Simulation summary

## CuPt-ordered InAlP2 [R3m]
MACE-MPA-0 (machine-learned potential) results
atomic volume: 23.6 A^3/atom

## B3As2Sb [I-4m2]
HSE06 results
calculated band gap: 1.49 eV

## Zr2CO [Pmma], on the lattice of Zr2CN
HSE06 results
calculated band gap: 0.00 eV

## YAsO4 [I41/a], on the lattice of ScAsO4
G0W0+BSE results
E_b (lowest direct exciton): 0.956 eV
spectral position of the lowest-energy bright exciton: 7.451 eV
index of refraction at 589 nm (excitons included): 1.888

## Hg3ZnTe4 [P-43m, cubic]
PBEsol+D3 results
atomic volume: 32.4 A^3/atom

## ZnAg2Au [I-4m2, tetragonal], on the lattice of AuCu2Zn
r²SCAN results
basal-plane ρλ: 8.225 10⁻¹⁶ Ω m²
bulk resistivity × MFP, c direction: 7.044 10⁻¹⁶ Ω m²

## SnHfS2Te2 [P-3m1, trigonal]
vdW-DF3-opt1 results
N(E) within ~0.2 eV of E_F: 0.206 states/eV per atom

## Bi2Na2O2SSe [P4mm, tetragonal]
r²SCAN results
lowest optical-branch frequency at the BZ center (negative for an imaginary mode): -40.80 cm-1
relative permittivity ε_r (electronic contribution, averaged over directions): 7.222
zero-frequency electronic refractive index (directional average): 2.687

## YZr2Au [P4mm], on the lattice of YZr2Ni
SCAN results
calculated band gap: 0.00 eV

## AuBa2P [Fm-3m, cubic], +1.5% biaxial strain in the (111) plane
PBEsol results
remark: doubtful
relative permittivity ε_r (electronic contribution, averaged over directions): 19.79
zero-frequency electronic refractive index (directional average): 4.449

## TiSi4C5 [P3m1, trigonal]
SevenNet-0 (machine-learned potential) results
K_0: 204 GPa

## Pb3MgS4 [R-3m]
LDA results
atomic volume: 23.4 A^3/atom